Calculated properties

## BBi<sub>2</sub>GaIn<sub>2</sub>Sb<sub>2</sub> (Pmm2)
PET-OMAD-S (machine-learned potential) results
bulk elastic modulus: 46 GPa